Simulation summary

1. β-OsP4: RPBE adsorption energy of H by RPBE -0.47 eV
2. ordered Hg0.75Cd0.25S (space group I-42m): HSE06 hybrid DFT calculated least direct gap 0.82 eV